Compound, System, Functional, Remark, "ΔEB(O 1s, initial state) with respect to the pristine-film O average [eV]", Defect-induced initial-state shift in the O 1s binding energy of the same atom [eV]
amorphous In-Ga-Zn oxide (In:Ga:Zn = 3:1:1), "O atom (bonded to 3 In; 3.35 Å from the defect) at interstitial H (charge -1; as H on metal; nearest metals In at 1.9 Å, In at 2.0 Å, Zn at 2.7 Å, Ga at 2.9 Å and In at 3.4 Å)", r2SCAN, "not checked against measurements; a learned potential made the glass; usually not the lowest form at this charge; without the cell's charged background, about 0.2 eV higher per unit of positive charge; with the core hole its sign may differ", -0.56, -0.01
amorphous ternary oxide containing gallium and zinc in a mole ratio of 1 to 2, "O atom (bonded to 1 Ga and 2 Zn; to 1 Ga and 3 Zn without the defect; 3.60 Å from the defect) at interstitial H (charge -1; as a hydroxyl; nearest metals Zn at 2.2 Å, Zn at 2.4 Å, Zn at 2.5 Å, Zn at 2.6 Å and Zn at 2.7 Å)", r2SCAN, "not checked against measurements; a learned potential made the glass; metals trap two of the electrons, and in HSE06 such forms are almost never as stable as charge +1; includes a lasting rearrangement of the glass; without the cell's charged background, about 0.2 eV higher per unit of positive charge; with the core hole its sign may differ", -0.52, -0.70